Task: estimate the PBEsol+SOC result for IrCrO4 [Cmmm, No. 65].
Answer: density of states N(E) averaged over approximately EF ± 0.4 eV 0.374 states/eV per atom, largest local magnetic moment (spin contribution) 2.112 μB and maximum magnitude of the site-projected orbital moment 0.048 μB

Q: What does DFT (LDA) give for ZrTi3N2 [Imma, No. 74] (P = 8 GPa)?
A: The density of states N(E) averaged over approximately EF ± 0.4 eV is 0.539 states/eV per atom.

Q: What does HISS give for Sr2Mg2Pd2Sn3Ge [C2, No. 5]?
A: The density of states N(E) averaged over approximately EF ± 0.4 eV is 0.318 states/eV per atom and the SrMgPdGe2–SrMgPdSn2 mixing energy (I-4m2 endmembers as reference) is -1.876 meV/atom.

Q: What does DFT (LDA) give for P2Se [C2/m, No. 12] (remark: doubtful: it relaxed to a cell whose proportions differ from the given one's by over 8%)?
A: The density of states N(E) averaged over approximately EF ± 0.4 eV is 0.187 states/eV per atom.

Task: estimate the DFT (LDA) result for Ta5Mo [P2/m].
Answer: density of states N(E) averaged over approximately EF ± 0.4 eV 1.128 states/eV per atom

Task: estimate the rMS-RPBEl result for WMoSi4 [P4/mmm, No. 123].
Answer: density of states N(E) averaged over approximately EF ± 0.4 eV 0.114 states/eV per atom

Q: What does r²SCAN+rVV10 give for Zr6Ti4AgPd [I4/mmm, No. 139]?
A: The density of states N(E) averaged over approximately EF ± 0.4 eV is 1.051 states/eV per atom.

Q: What does rVV10 give for CuSnAs2 [I-42d, No. 122]?
A: The density of states N(E) averaged over approximately EF ± 0.4 eV is 0.455 states/eV per atom.

Q: What does DFT (r2SCAN) give for BaSrNi2Si2 [Imma, No. 74]?
A: The density of states N(E) averaged over approximately EF ± 0.4 eV is 0.656 states/eV per atom, the frequency of the highest optical mode at Γ in the computed cell is 357.9 cm^-1 and the BaNiSi–SrNiSi mixing energy (P4/nmm endmembers as reference) is 0.859 meV/atom.

Task: estimate the hybrid DFT (HSE06) result for WCr2O8 [P-3m1, No. 164].
Answer: density of states N(E) averaged over approximately EF ± 0.4 eV 0.235 states/eV per atom

Q: What does r²SCAN+D4 give for In4AsP3 [Pm-3m]?
A: The density of states N(E) averaged over approximately EF ± 0.4 eV is 0.480 states/eV per atom and the InP–InAs mixing energy (Fm-3m endmembers as reference) is 8.841 meV/atom.

Task: estimate the BLYP+U result for IrAsO4 [I41md, No. 109].
Answer: density of states N(E) averaged over approximately EF ± 0.4 eV 0.359 states/eV per atom, degree of spin polarisation around EF -10.17 % and largest local magnetic moment (spin contribution) 0.163 μB

Task: estimate the DFT (r2SCAN) result for LaAgAu3 [Imm2, No. 44].
Answer: density of states N(E) averaged over approximately EF ± 0.4 eV 0.371 states/eV per atom and frequency of the highest optical mode at Γ in the computed cell 179.0 cm^-1

Task: estimate the optB88-vdW result for Mg3Pd6Ag2Au [C2/m] (+0.8% biaxial strain in the (001) plane).
Answer: density of states N(E) averaged over approximately EF ± 0.4 eV 0.379 states/eV per atom

Q: What does DFT (r2SCAN) give for Zr2Ta2CoIrSi4 [C222, No. 21]?
A: The density of states N(E) averaged over approximately EF ± 0.4 eV is 0.701 states/eV per atom, the degree of spin polarisation around EF is -1.49 % and the largest local magnetic moment (spin contribution) is 1.435 μB.

Q: What does hybrid DFT (HSE06) give for Hf2RuZn [P4/mmm, No. 123]?
A: The density of states N(E) averaged over approximately EF ± 0.4 eV is 0.237 states/eV per atom.